Simulation summary

first transition state in the aqueous cleavage of the Si-Si bond of SiH-Si under the dimer of a nine-atom cage cut from Si(100) and capped with H (a cluster model of silicon) by HF2⁻, 3 further explicit waters, etchant at 1 mol/L, associative path; at this point: Si-F forms and 2 H transfers by ωB97M-V/SMD//B3LYP-D4 -> Si-Si WBO (bond to leaving group) 0.76, intrinsic atomic orbital partial charge on the central silicon atom 0.45 e, intrinsic atomic orbital (IAO) charge of the departing silicon 0.03 e, bond order (Wiberg) of the nascent Si–F bond 0.32
gaseous P(SMe)3, name: tris(methanethiolato)phosphine by ωB97M-V//ωB97X-D3(BJ) -> S 3p component of the MO emptied upon vertical ionization 59 %, P 3p component of the MO emptied upon vertical ionization 25 %, P 3s component of the MO emptied upon vertical ionization 8 %, RMS radius of the orbital vacated by vertical ionization 2.1 Å
a-Si:H (10% H, H12Si108 cell), reaction Si-H + NH3 → Si-NH2 + H2 of one molecule with one Si-H bond, cleaving one typical 1.5 Å bond, attacked Si center with r_Si–H = 1.50 Å and r_Si–Si = 2.30/2.32/2.32 Å, leaving H coordinated by 1 Si by r2SCAN+rVV10 (remark: not checked against measurements; a learned potential made the glass; other bonds change too; some cells of the glass have a lower form) -> insertion energy of the intact molecule from the gas phase to a site beside the bond in the empty glass -0.49 eV
diamond-cubic germanium, (P_Ge + Bi_Ge) complex, at the measured lattice, charge 0, atom: P with 3 Ge at 2.36 Å, part of the defect by HSE06 ΔSCF on r2SCAN geometries (remark: such values missed their lab check, which had only other elements; one k-point can split like atoms by about 0.3 eV) -> P 2p core-level shift with respect to P_Ge in the +1 charge state -1.38 eV
Al [Fm-3m], randomly placed Ag atoms on Al sites, 2.9 per 100 lattice sites by PBEsol -> root mean square deviation (RMSD) of atomic positions from the lattice sites 0.01 Å, maximum principal strain relative to the perfect crystal at equal volume, in any cell, ±2 percentage points 0.4 %
amorphous In-Ga-Zn-O (In:Ga:Zn = 3:1:1), O atom (bonded to 2 In and 2 Ga; 3.39 Å from the defect) at an O vacancy holding two H (charge +2; as one H on metal and a hydroxyl; the missing O was bonded to 4 In; nearest metals In at 2.1 Å, In at 2.5 Å, In at 2.6 Å, In at 3.1 Å and In at 3.7 Å) by LAK on r2SCAN geometries (remark: such values missed their lab check; a learned potential made the glass; the sign means little, as η is near 1) -> C_Q(¹⁷O) -1.13 MHz
reaction Ru(C6H6)(chd)* → Ru(chd)* + C6H6* on Ru(10-15) precovered with 5.9 NH per nm², 1.69 nm² cell, chd: 1,3-cyclohexadiene by rev-vdW-DF2 (remark: this method missed its lab check on clean surfaces' barriers; the layer rearranges into a higher form than its reference, and a lower one may exist; the search may have missed a lower arrangement of the layer) -> reaction barrier measured from the adsorbed reactant 0.50 eV, transition-state energy relative to the gas-phase reactant -1.59 eV
rutile (titanium dioxide), point defect Mo_Ti, charge +1, spin 1/2, about Cs symmetry, nucleus: O with 2 Ti at 1.95 to 2.01 Å and 1 Mo at 1.98 Å, 1.98 Å from the atom with the most spin, mean of 2 alike by HSE06 (remark: its structure isn't quite that of the measured centre) -> oxygen-17 hyperfine interaction tensor eigenvalue closest to zero 7.39 MHz, intermediate-magnitude principal value of the ¹⁷O hyperfine tensor 9.89 MHz, ¹⁷O HFC principal value A_ii (greatest in magnitude) -11.4 MHz, core contribution to the ¹⁷O Fermi contact term 2.90 MHz
zirconium silicate [I41/amd], (H_i + La_Zr) complex, charge -1, spin 1/2, about C1 symmetry, nucleus: O with 1 H at 0.99 Å, 1 Si at 1.68 Å, 1 Zr at 2.36 Å and 1 La at 2.57 Å, 2.36 Å from the atom with the most spin by PBEsol on HSE06 geometries (remark: this charge is never the stable one) -> isotropic ¹⁷O hyperfine constant A_iso 4.95 MHz, axial component of the ¹⁷O hyperfine tensor, (A∥ − A_iso)/2 -0.68 MHz, spin-up minus spin-down electron count in the atom's Voronoi cell 0.022 electrons
clean Mo(110), band of the C-O stretch of O bonded to C and two Mo (the 3rd highest in wavenumber of 3 such; one mode per cell) at the reacting site after the step Ru(dmbd)(CO)3 → Ru(dmbd)(CO)2* + CO* (dmbd = 2,3-dimethylbutadiene), in-plane cell area of 1.1 nm² by PBEsol (remark: not checked against measurements; the product may have lower forms) -> infrared intensity per cell for polarization perpendicular to the surface 2.7 km/mol
hydroxylated α-Al2O3(0001), with 5.1 terminal OH and 5.1 bridging OH per nm², reaction O-H* + SiH2Cl2 → O-SiH2Cl* + HCl (first ligand exchange), 1.37 nm² cell by rev-vdW-DF2//r2SCAN+rVV10 (remark: r2SCAN+rVV10 missed its lab check on barriers; the saddle covers only part of the step) -> ΔE‡ from the start of the reaction path 0.21 eV, energy of the activated complex with the isolated reactants taken as zero -0.20 eV, activation energy of the back reaction from an intermediate 0.44 eV, overall kinetic barrier (largest E_later − E_earlier over all pairs of states, counting desorption) 0.21 eV
Hf0.5Zr0.5O2:Al,H (antipolar Pbca, Al = 3.12% of cations, H = 1.56% of anions), zero pressure, one Zr16Hf15AlO63H SQS by HSE06 on r2SCAN+rVV10 geometries (remark: not checked against measurements) -> ΔE_HOMO relative to the polar Pca2_1 phase, aligned at the anions -0.07 eV, conduction band minimum relative to that of the polar Pca21 phase (aligned at the anions) -0.20 eV
reaction Al(MeCp)Cl* → AlCl* + (MeCp)* on Al-terminated D023-ZrAl3(110) by r2SCAN+rVV10//rev-vdW-DF2 (remark: the same calculation in rev-vdW-DF2 missed its lab check) -> reaction barrier measured from the adsorbed reactant 0.46 eV
rutile SnO2, clean (110) surface, ordered monolayer of the phosphonic acid C12H27O3P (R-PO(OH)2 → RPO3H* + H*, R = dodecyl, H* on a surface anion) by optB88-vdW on rev-vdW-DF2 geometries (remark: not checked against measurements; sensitive to the slab's thickness; a small difference, which magnifies errors; at one density or more, not every molecule is bonded to the surface; at one density or more, a proton has passed between the heads, so the equation gives their average form) -> grafting energy per additional molecule between grafting densities of 3.11 and 4.66 nm⁻² (negative = favourable) -2.6 eV
diffusion of the pair of substitutional Mn and a vacancy on Ru sites along the Σ5 (310)[001] symmetric tilt grain boundary in CsCl-type RuAl by PBEsol (remark: not checked against measurements) -> barrier height for diffusive migration along [001] 1.20 eV
shorted metal-ferroelectric-metal structure of Pca2_1 Hf0.5Zr0.5O2(001) with Mo(110) as top and bottom electrodes, 8 cation planes thick, ordered alloy, bcc Mo strained to fit the film, abrupt single-domain model, polarization counted from cubic fluorite, with V in place of all the outermost cations and 1/2 O added for each outermost cation at its top interface, polarized away from the top interface, planes counted from the interface that the polarization points away from by r2SCAN+rVV10 (remark: not checked against measurements) -> out-of-plane polar cation–anion displacement in cation layer 1 0.16 Å, out-of-plane polar cation–anion displacement in cation layer 2 0.24 Å, out-of-plane polar cation–anion displacement in cation layer 3 0.25 Å, out-of-plane polar cation–anion displacement in cation layer 4 0.26 Å, out-of-plane polar cation–anion displacement in cation layer 5 0.26 Å, out-of-plane polar cation–anion displacement in cation layer 6 0.27 Å